Computed values

Within B1WC, lead vanadium oxide (PbVO3) in P21/m, #11 is found to have a net moment of 0.2 μB/atom. cobalt nickel indium antimonide (CoNiInSb) in Pmma, #51 (ε_biax = -1.5% in the (100) plane) was studied in DFT (LDA), where its net moment equals 0.0 μB/atom. intermetallic MnPtPdCu in F-43m, #216 was studied in AM05 (remark: not the ground state), where its net moment equals 1.1 μB/atom. Within v2-sregTM, Ca2Co2CuO5 in Amm2 is found to have a net moment of 0.4 μB/atom. Within DFT (LDA), C16Co2F24Se8 in P-1, #2 (using the C16Co2F24S8 cell parameters) is found to have a net moment of 0.0 μB/atom. Within DFT-r2SCAN, intermetallic La2YMn4Sn4 in Immm, #71 (at 2 GPa) (remark: not the ground state) is found to have a net moment of 1.5 μB/atom. intermetallic Ta5Fe4Cu in P4/mmm, #123 (using the Hf5Fe4Cu cell parameters) was studied in DFT-HSE06, where its net moment equals 0.5 μB/atom. Within DFT-PBEsol, LiLu2OsO6 in P21/c (on the lattice of LiLa2OsO6) is found to have a net moment of 0.3 μB/atom. Within DFT-r2SCAN, manganese titanium vanadium oxide (MnTiVO4) in Cm, #8 is found to have a net moment of 0.4 μB/atom. titanium palladium germanide (TiPd6Ge6) in P6/mmm, #191 was studied in HISS, where its net moment equals 0.2 μB/atom. Within BLYP, Fe2S3 in P-31c (remark: doubtful: the result may owe much to the strain of another method's geometry) is found to have a net moment of 0.4 μB/atom. VPt3Se6Te2 in P3m1 (+2% uniaxial strain along [11-20], other dimensions held) was studied in HSE06+D3(BJ), where its net moment equals 0.1 μB/atom. Within DFT-r2SCAN, PtCoGeSi in P4mm (on the lattice of PtTiGeSi) is found to have a net moment of 0.2 μB/atom. cesium vanadium chloride (CsVCl3) in P63/mmc, #194 (ε_biax = +1% in the (0001) plane) was studied in DFT-r2SCAN (remark: doubtful: the run may have ended in a false, metastable or unconverged electronic or spin state), where its net moment equals 0.5 μB/atom. FeSn2 in I4/mcm (+4.5% shear strain between [100] and [001]) was studied in DFT-HSE06, where its net moment equals 0.8 μB/atom. Within WC, vanadium chromium oxide (VCrO2) in R-3m, #166 (parallel magnetic moments) is found to have a net moment of 0.7 μB/atom. NiAg2Mn2O6 in R3 (at 2 GPa) was studied in DFT-HSE06, where its net moment equals 0.2 μB/atom. Within DFT-HSE06, iron palladium sulfide (FePdS2) in P-6m2, #187 is found to have a net moment of 0.7 μB/atom. Ti2SiCrC4 in P3m1 was studied in DFT-r2SCAN, where its net moment equals 0.2 μB/atom. WCrPd6 in Pmm2 (on the lattice of WCrNi6) was studied in DFT-HSE06, where its net moment equals 0.0 μB/atom. intermetallic NbFe3 in Pm-3m, #221 was studied in DFT-PBEsol, where its net moment equals 0.7 μB/atom. Within vdW-DF-cx, alpha-O in C2/m, #12 (at 4.5 GPa) is found to have a net moment of 1.0 μB/atom. Within DFT-PBEsol, intermetallic Ir12Co2Ni in I4/m, #87 (ε_biax = -0.8% in the (001) plane) is found to have a net moment of 0.2 μB/atom. Within DFT (LDA), intermetallic Mo2PtCo5 in Amm2, #38 is found to have a net moment of 0.1 μB/atom.